When Zn migration by the interstitial mechanism in α-quartz GeO2 [P3121] (path: the lowest for long-range travel along one line, charge +2) is calculated with hybrid DFT (HSE06) (remark: a rival form or path lies close; not checked against measurements), the migration volume (positive if pressure raises the barrier) is -1.1 Å3, the ∂Em/∂ε_biax in the (001) plane, tensile strain positive is -5 meV/%, the minimum strain derivative of the migration barrier over orientations, uniaxial stress along [100] (tensile strain positive) is -14 meV/% and the highest change in migration barrier per unit tensile strain over all orientations, uniaxial stress along [100] is 23 meV/%.